Simulation summary

r²SCAN0 run on Zn5In2Se8 [I-4m2] finished: calculated energy band gap = 2.86 eV
PET-OMat-S (machine-learned potential) run on Cr3Re4 [I4/mmm] finished: c44 = 118.0 GPa, Poisson's ratio (Hill) = 0.348, longitudinal sound speed in the polycrystalline material = 5.253 km s⁻¹, transverse sound velocity v_t of the polycrystalline aggregate = 2.538 km s⁻¹, elastic-constant Debye temperature T_D = 356.0 K
SevenNet-l3i5 (machine-learned potential) run on MoCo2Ni [I-4m2] finished: c44 = 149.3 GPa, Poisson's ratio (Hill) = 0.345, longitudinal sound speed in the polycrystalline material = 6.453 km s⁻¹, transverse sound velocity v_t of the polycrystalline aggregate = 3.136 km s⁻¹, elastic-constant Debye temperature T_D = 461.1 K
TM run on PbHg2Te3 [P-3m1], at a pressure of 2 GPa finished: mean atomic volume = 28.2 Å³ per atom
PBEsol run on AlSH [P-6m2] finished: crystal density = 3.039 g cm⁻³, mean nearest-neighbour (NN) spacing = 2.134 Å, lattice parameter a = 3.315 Å, cell length c = 3.448 Å, mean bond length between the Al site and its 3 nearest neighbours = 1.914 Å
PET-OMat-S+D3(BJ) (machine-learned potential) run on Na5AgAs2 [R-3m] finished: G_Hill = 13.43 GPa, E_Hill = 35.09 GPa, c11 = 53.33 GPa, c12 = 25.84 GPa, c13 = 10.06 GPa, c33 = 72.61 GPa
PBEsol run on VFe8 [I4/mmm], (001) biaxial strain, ε = +0.75% (remark: doubtful) finished: mean atomic volume = 11.1 Å³ per atom
HSE06 run on Zr2PdAuGa2 [P3m1], P3m1 order with 25% unlike pairs finished: calculated energy band gap = 0.00 eV
PBEsol run on LiIrSi2O6 [R3] finished: lowest zone-center optical phonon frequency (negative if imaginary) = 238.0 1/cm
r2SCAN run on YbPd2Pt [P4/mmm], (001) biaxial strain, ε = +0.8% (remark: doubtful) finished: mean atomic volume = 17.0 Å³ per atom
HSE06 run on Ca2InBi5 [I4/mmm] finished: calculated energy band gap = 0.00 eV
MACE-MPA-0 (machine-learned potential) run on MgScAu4Zn2 [R3m], R3m site ordering, fraction of unlike pairs = 75% finished: formation enthalpy = -0.49 eV per atom
PBEsol run on Ba5AuZn4 [P4/mmm], uniaxial [100] strain of +0.75% finished: mean atomic volume = 31.4 Å³ per atom
HSE06 run on Ag2HgGeSe4 [Pmn21], (001) biaxial strain, ε = +2% finished: calculated smallest direct gap = 0.558 eV
PBEsol+D3(BJ) run on Pb3Be3S2Se4 [Cm], uniaxial [010] strain of -0.75% finished: mean atomic volume = 22.9 Å³ per atom
HSE06+D3 run on ordered Mg1.5Zn0.5SnO3 [P4mm], at a pressure of 3 GPa finished: lattice parameter a = 3.850 Å, cell length c = 11.78 Å, crystal density = 4.487 g cm⁻³, mean nearest-neighbour (NN) spacing = 2.010 Å, distance from oxygen to the closest atom in its first coordination shell = 1.926 Å, longest O–neighbour distance in the first coordination sphere = 2.194 Å